Simulation summary

1. α-aluminium oxide, Tc-for-Al substitution, charge +2, spin 1, about C1 symmetry, nucleus: Al with 6 O at 1.81 to 2.04 Å, 2.89 Å from the atom with the most spin: HSE06 (remark: the isotropic part lacks core polarization) principal ²⁷Al hyperfine value (smallest in size) 7.32 MHz, principal ²⁷Al hyperfine value (middle in size) 7.48 MHz, principal ²⁷Al hyperfine value (largest in size) 10.6 MHz
2. wurtzite AlN (P63mc), Sn on Al's site, charge 0, spin 1/2, about Cs symmetry, nucleus: Al with 4 N at 1.88 to 1.89 Å, 3.06 Å from the atom with the most spin, mean of 2 alike: HSE06 (remark: this charge is never the stable one; the isotropic part lacks core polarization) principal ²⁷Al hyperfine value (smallest in size) -7.49 MHz, principal ²⁷Al hyperfine value (middle in size) -8.06 MHz, principal ²⁷Al hyperfine value (largest in size) -8.54 MHz
3. 4H-silicon carbide, defect pair of an Al-for-Si substitution and a Mg-for-Si substitution, 4H polytype, charge 0, spin 3/2, on the hexagonal site of Si and the quasi-cubic site of Si, about Cs symmetry, nucleus: Al with 4 C at 1.96 to 1.99 Å, part of the defect, 1.96 Å from the atom with the most spin: HSE06 (remark: the isotropic part lacks core polarization) principal ²⁷Al hyperfine value (smallest in size) -6.74 MHz, principal ²⁷Al hyperfine value (middle in size) -10.0 MHz, principal ²⁷Al hyperfine value (largest in size) -10.1 MHz